Calculated properties

1. hydroxylated hexagonal La₂O₃(0001) (10.0 OH/nm²), O atom (bonded to C, and to 2 La of the surface) of intact adsorbed acetic acid, coverage 0.83 per nm²: r2SCAN ΔSCF on r2SCAN+rVV10 geometries (remark: its lab check passed, but had no case like this; one of several forms of this termination; the surface is metastable, as it has a lower form; at best metastable, as a reacted form is lower; a bond of the surface opens; a little less sure, as it converged slowly) O 1s binding energy (referenced to the vacuum level of the adsorbate-free surface, calibrated to one measured line) 534.27 eV
2. F/a-Al₂O₃ at 7.2 F atoms nm⁻², O atom (bonded to C, and to Al of the surface) of intact adsorbed W(CO)6, coverage 0.90 per nm²: r2SCAN ΔSCF on r2SCAN+rVV10 geometries (remark: its lab check passed, but had no case like this; one small patch, and a learned potential made the glass; the surface is metastable, as it has a lower form) O 1s binding energy (referenced to the vacuum level of the adsorbate-free surface, calibrated to one measured line) 540.36 eV, O 1s binding energy shift relative to the substrate peak 2.64 eV, initial-state part of BE(O 1s) − BE(substrate O 1s) 3.01 eV, final-state relaxation term in BE(O 1s) − BE(substrate O 1s) -0.37 eV